DFT results

Crystal & Case & Theory & Hf Bader charge (ground state) [e] & Final-state partial charge on Hf from Bader analysis, including the charge of the core hole [e] \\
\hline
hydroxylated m-HfO$_{2}$(001) at a bridging OH coverage of 7.6 nm⁻² & surface Hf atom (bonded to 6 O, and to Cl of the adsorbate; 1.1 Å below the adsorbate-free surface's top heavy atom) beside intact adsorbed BCl3, 0.95 nm⁻² coverage & r²SCAN on r²SCAN+rVV10 geometries & 2.65 & 2.77 \\